Within r2SCAN+rVV10, amorphous Hf76Al24 oxide (remark: a learned potential made the glass) is found to have a material density of 8.272 g/cm³, a Young's modulus of 149 GPa, a mean cationic coordination number ⟨CN⟩ of 6.01, an average bond length of 2.055 Å and a formation energy relative to the pure elements of -3.61 eV atom⁻¹.
Within r2SCAN+rVV10, melt-quenched amorphous 56.1HfO2-23.7Al2O3-20.1La2O3 (mol%) (remark: a learned potential made the glass) is found to have a material density of 6.697 g/cm³, a Young's modulus of 109 GPa, a mean cationic coordination number ⟨CN⟩ of 5.81, an average bond length of 2.152 Å and a formation energy relative to the pure elements of -3.59 eV atom⁻¹.
Within r2SCAN+rVV10, melt-quenched amorphous 37In2O3-63SnO2 (mol%) (remark: a learned potential made the glass) is found to have a material density of 6.731 g/cm³, a Young's modulus of 115 GPa, a mean cationic coordination number ⟨CN⟩ of 5.79, an average bond length of 2.119 Å and a formation energy relative to the pure elements of -1.77 eV atom⁻¹.
melt-quenched amorphous 21.2Nb2O5-8.5TiO2-70.3TeO2 (mol%) was studied in r2SCAN+rVV10 (remark: a learned potential made the glass), where its material density equals 5.152 g/cm³, its Young's modulus equals 60.2 GPa, its mean cationic coordination number ⟨CN⟩ equals 4.80, its average bond length equals 1.968 Å and its formation energy relative to the pure elements equals -1.92 eV atom⁻¹.
Within DFT-r2SCAN, melt-quenched amorphous Ge27S56Te17 (remark: a learned potential made the glass) is found to have a static relative permittivity of 8.29.
melt-quenched amorphous 88.9SiO2-11.1P2O5 (mol%) was studied in DFT-r2SCAN (remark: a learned potential made the glass), where its static relative permittivity equals 3.96.
melt-quenched amorphous 85.7SiO2-14.3La2O3 (mol%) was studied in DFT-r2SCAN (remark: a learned potential made the glass), where its static relative permittivity equals 8.17.
Within r2SCAN with HSE06's shift, melt-quenched amorphous Ge22S78 (remark: a learned potential made the glass; this method failed a lab check: Tauc gap, between like materials) is found to have a theoretical Tauc gap of 2.55 eV.
Within r2SCAN+rVV10, melt-quenched amorphous 64.5HfO2-9.3Sc2O3-16.4ZrO2-9.8SiO2 (mol%) (remark: a learned potential made the glass) is found to have a material density of 7.339 g/cm³, a Young's modulus of 138 GPa, a mean cationic coordination number ⟨CN⟩ of 6.04, an average bond length of 2.076 Å and a formation energy relative to the pure elements of -3.66 eV atom⁻¹.
amorphous Hf57Si34Al9 oxynitride with 23% N was studied in r2SCAN with HSE06's shift (remark: a learned potential made the glass), where its theoretical Tauc gap equals 4.40 eV and its n(633 nm) equals 2.024.
amorphous N49Si46B5 at 2.811 g/cm³ was studied in r2SCAN with HSE06's shift (remark: a learned potential made the glass; this method failed a lab check: refractive index), where its n(633 nm) equals 2.480.
Within r2SCAN with HSE06's shift, amorphous As28Ge28Te23Se21 (remark: a learned potential made the glass; this method failed a lab check: Tauc gap, between like materials) is found to have a theoretical Tauc gap of 0.845 eV.
Within r2SCAN+rVV10, melt-quenched amorphous 70.1ZnO-29.9Ga2O3 (mol%) (remark: a learned potential made the glass) is found to have a material density of 5.300 g/cm³, a Young's modulus of 97.6 GPa, a mean cationic coordination number ⟨CN⟩ of 4.25, an average bond length of 1.928 Å and a formation energy relative to the pure elements of -1.78 eV atom⁻¹.
amorphous Al52Y40Si8 oxide was studied in DFT-r2SCAN (remark: a learned potential made the glass), where its static relative permittivity equals 11.0.
melt-quenched amorphous 60.8HfO2-28.7SiO2-10.5Al2O3 (mol%) was studied in r2SCAN with HSE06's shift (remark: a learned potential made the glass), where its theoretical Tauc gap equals 5.85 eV and its n(633 nm) equals 1.859.
amorphous Ge15Sb10Se75 was studied in DFT-r2SCAN (remark: a learned potential made the glass), where its static relative permittivity equals 12.1.